r2SCAN gives La5 O1 Sn3 (P63/mcm, no. 193) a shear modulus of 34.7 GPa, a Young's modulus of 87.7 GPa, a Poisson ratio of 0.26, a density of 6.72 g/cm³, a hydrostatic bulk modulus of 60.7 GPa and a universal anisotropy index of 0.12.
r2SCAN predicts that Ga1 La1 Rh2 Si1 (P4/nmm, no. 129) has a shear modulus of 41.4 GPa, a Young's modulus of 113 GPa, a Poisson ratio of 0.37, a density of 8.14 g/cm³, a hydrostatic bulk modulus of 140 GPa and a universal anisotropy index of 0.48.
r2SCAN predicts that Ag1 Au1 Ca1 (C2/m, no. 12) has a shear modulus of 14.8 GPa, a Young's modulus of 41.3 GPa, a Poisson ratio of 0.40, a density of 8.45 g/cm³, a hydrostatic bulk modulus of 64.0 GPa and a universal anisotropy index of 3.8.
r2SCAN gives Ni1 Pd2 Sc3 Sn3 (P-62m, no. 189) a shear modulus of 58.2 GPa, a Young's modulus of 149 GPa, a Poisson ratio of 0.28, a density of 7.53 g/cm³, a hydrostatic bulk modulus of 114 GPa and a universal anisotropy index of 0.29.
r2SCAN gives Ir4 Mg1 Nb3 (P4/mmm, no. 123) a shear modulus of 88.6 GPa, a Young's modulus of 234 GPa, a Poisson ratio of 0.32, a density of 14.2 g/cm³, a hydrostatic bulk modulus of 219 GPa and a universal anisotropy index of 0.32.
r2SCAN gives LaIr4Ga6 (P-6m2) a shear modulus of 46.6 GPa, a Young's modulus of 128 GPa, a Poisson ratio of 0.37, a density of 11.9 g/cm³, a hydrostatic bulk modulus of 162 GPa and a universal anisotropy index of 0.04.
r2SCAN gives O48 Ru15 Sr16 (P-1, no. 2) a shear modulus of 77.9 GPa, a Young's modulus of 203 GPa, a Poisson ratio of 0.30, a density of 6.31 g/cm³, a hydrostatic bulk modulus of 169 GPa and a universal anisotropy index of 0.08.
r2SCAN gives Ni3 Pt1 (Pmmm, no. 47) a shear modulus of 92.3 GPa, a Young's modulus of 243 GPa, a Poisson ratio of 0.32, a density of 12.9 g/cm³, a hydrostatic bulk modulus of 223 GPa and a universal anisotropy index of 0.60.